Q: What does scalar-relativistic PBE0 give for an isolated system of one neutral chlorine atom and one neutral krypton atom (CM-frame energies, classical scattering off the repulsive wall of the lowest electronic state found) (remark: not checked against measurements)?
A: The diffusion cross-section Q⁽¹⁾ at E = 100 eV is 4.09 Å², the diffusion cross-section Q⁽¹⁾ at E = 300 eV is 2.39 Å², the diffusion cross-section Q⁽¹⁾ at E = 1000 eV is 1.14 Å² and the diffusion cross-section Q⁽¹⁾ at E = 3000 eV is 0.543 Å².

Task: estimate the r2SCAN+rVV10 result for polar Pca2₁ Hf0.5Zr0.5O2 containing Pb on 9.38% of cation sites together with compensating O-site vacancies on 4.69% of O sites (zero external stress, random alloy modelled by one Zr15Hf14Pb3O61 SQS).
Answer: Z*(Pb), mean 3.38 e, Z*(Hf), mean 5.23 e, Z*(Zr), mean 5.34 e and Z*(O), mean -2.68 e

Task: estimate the CCSD(T)//PBE0-D3(BJ) result for the gas-phase reaction SiMe3(NEt2) + NH3 → SiMe2(NH2)(NEt2) + CH4 (remark: not checked against measurements; the barrier from the reactants' complex may be much higher).
Answer: enthalpy of activation at 298 K (one step, relative to separated reactants) 217.9 kJ mol⁻¹

Q: What does ωB97M-V/SMD//B3LYP-D4 give for the second intermediate of Si-O bond breaking in the aqueous etching of SiO2 by HF (modeled with the Si(OH)3-OSiH3 cluster) (6 further explicit waters, etchant at 1 mol/L, associative path; at this point: adduct)?
A: The Wiberg index of the scissile Si–O bond to the leaving group is 0.38, the charge of the central Si in Knizia's intrinsic atomic orbital scheme is 1.92 e, the leaving O atom charge (IAO) is -0.86 e and the Wiberg bond order of the new Si–F bond is 0.52.

Task: estimate the r²SCAN result for an O atom (bonded to 3 In and 1 Ga; 3.52 Å from the defect) at interstitial H (charge -1; as H on metal; nearest metals Ga at 1.6 Å, Zn at 2.0 Å, Ga at 2.6 Å, Zn at 3.1 Å and In at 3.2 Å) in low-density amorphous structure of InGaZnO4 at 5.53 grams per cubic centimetre (remark: not checked against measurements; a learned potential made the glass; usually not the lowest form at this charge; without the cell's charged background, about 0.2 eV higher per unit of positive charge; with the core hole its sign may differ).
Answer: initial-state ΔBE(O 1s) vs. the O mean in the defect-free film -0.01 eV and initial-state O 1s core-level binding energy shift relative to the same atom in the defect-free structure -0.01 eV

Q: What does r2SCAN + T-matrix and Boltzmann transport give for a Ga_B center in c-boron nitride (with 1 × 10²⁰ cm⁻³ of charge-neutral defects) (remark: this method missed its lab check)?
A: The κ_L at 200 K is 513 W/m·K, the κ_L at 400 K is 309 W/m·K and the κ_L at 600 K is 262 W/m·K.

Task: estimate the ωB97X-D3(BJ) result for the TS of the ligand exchange WCl6(g) + AlH3(g) → WHCl5(g) + AlH2Cl(g) (on the singlet potential energy surface).
Answer: forming Al–Cl bond length 2.40 angstrom and BO_Mayer(Al–Cl) of the forming bond 0.42

Q: What does ωB97M-V//ωB97X-D3(BJ) give for the unimolecular decomposition of the free MoOF cation to F + MoO⁺ (remark: not checked against measurements; a ground state's spin is unsure)?
A: The dissociation energy at 0 K is 5.15 eV.

Q: What does harmonic transition-state theory on rev-vdW-DF2 give for the reaction SiCl3* → SiCl2* + Cl* on Si/Ti-terminated C54-TiSi2(131) (axes a < b < c) (remark: this method missed its lab check on barriers)?
A: The log10 k_f(200 °C) in s⁻¹ is 12.2, the log10 k_f(300 °C) in s⁻¹ is 12.3, the log10 k_f(400 °C) in s⁻¹ is 12.4 and the log10 of the reverse rate constant in s⁻¹ at 300 °C, per site at unit coverages is 1.9.

Task: estimate the PBEsol ΔSCF on r2SCAN+rVV10 geometries result for a C atom (bonded to 2 H, C and Ga, and to Ru of the surface; one of 3 alike) of intact adsorbed GaEt3 on bare (0001)-oriented ruthenium surface (coverage = 0.99/nm2) (remark: not checked against measurements; at best metastable, as a reacted form is lower).
Answer: core-level C 1s binding-energy shift (relative to C bonded to 2 H, C and Ga in gaseous GaEt3, after adding the adsorbate-free surface's work function) -0.83 eV

Q: What does r2SCAN+rVV10 on r2SCAN geometries give for an extra Mo atom in amorphous Si2N2O (charge +3, Fermi level at mid-gap, mean over cells' lowest sites) (remark: not checked against measurements; a learned potential made the glass; the guest binds to a flaw of the glass in some cells)?
A: The insertion energy relative to bulk Mo is 6.32 eV and the dissolution energy with respect to a free Mo atom is 0.33 eV.

Q: What does rev-vdW-DF2 give for Al(N(CH3)2)_ads + H_ads → Al_ads + HN(CH3)2_ads on a RhAl(110) slab with a mixed Al/Rh top layer (remark: this method missed its lab check; the saddle is only one stage's, and another may be higher; DFT didn't follow the whole path)?
A: The E_a relative to separately adsorbed reactants is 1.17 eV.

Task: estimate the ωB97M-V//ωB97X-D3(BJ) result for the SiCl2(SH)⁻ + Cl dissociation channel of isolated SiCl3(SH)⁻ (remark: not checked against measurements).
Answer: dissociation energy at 0 K 2.54 eV

Q: What does HSE06 give for a V_Si center in β-carborundum (total spin moment of 1 μB in the +1 charge state and 0 μB in the 0 charge state) (remark: the same atoms are lower as another defect; may be a broken-symmetry spin state; the spin is unsure; such values missed their lab check)?
A: The 0 K emission peak width (FWHM) for capture of a CBM electron by the +1 charge state is 0.35 eV.

Q: What does r2SCAN+rVV10 give for a free-standing (010) film of 8 cation layers cut from polar orthorhombic (Pca21) HfO2 (polar axis c, in-plane lattice relaxed, with areas as cut, bare) (remark: the same calculation in HSE06 missed its lab check; the k-mesh can miss a band edge)?
A: The IE from the bulk valence band edge (two-face mean) is 7.87 eV.

Q: What does r2SCAN+rVV10 give for a shorted capacitor of polar (Pca21) Hf0.5Zr0.5O2 (001) between Pd(111) electrodes (8 cation planes thick, ordered alloy, fcc Pd strained to fit the film, abrupt single-domain model, polarization counted from cubic fluorite) (remark: not checked against measurements; the electrode is strained by up to 5.4%)?
A: The E_⊥ in the film (normal to the film plane, negative if opposing P) is 1.9 MV/cm.